Simulation summary

ferroelectric orthorhombic (Pca2_1) Hf0.5Zr0.5O2(111) sandwiched between short-circuited Pt(111) electrodes, 6 cation planes thick, ordered alloy, fcc Pt strained to fit the film, abrupt single-domain model, polarization counted from cubic fluorite, with 1/2 O removed for each outermost cation at its top interface, polarized toward the top interface by PBEsol with a finer k-mesh on r²SCAN+rVV10 geometries (remark: not checked against measurements; an electrode reconstructed; an electrode reconstructed in the reference capacitor; includes any change in the interface's reconstruction) -> ΔE vs. stoichiometric interface (ref. O2, 0 K, no correction) 2.36 eV per O removed
In-Ga-Zn oxide (amorphous, 1:4:1 metal atomic ratio), In atom (bonded to 6 O; 3.27 Å from the defect) at an O vacancy holding two H (charge +2; as one H on metal and a hydroxyl; the missing O was bonded to 1 In, 1 Ga and 2 Zn; nearest metals Zn at 1.9 Å, Zn at 2.0 Å, Ga at 2.2 Å, In at 2.4 Å and Ga at 3.5 Å) by DFT (r2SCAN) (remark: such values missed their lab check, which had only other elements; a learned potential made the glass; the structure isn't a minimum in HSE06; the sign means little, as η is near 1) -> ¹¹⁵In quadrupole coupling C_Q (eQV_zz/h) 240 MHz, quadrupolar asymmetry parameter ηQ 0.95